the third transition state in the aqueous cleavage of the In-As bond of In(OH)2(H2O)-AsH2 (a cluster model of InAs) by HF2⁻, 3 further explicit waters, etchant at 1 mol/L, a path on which the metal first binds the new group; at this point: In-F forms; ωB97M-V/SMD//B3LYP-D4; In-F Wiberg bond order (forming bond) 0.08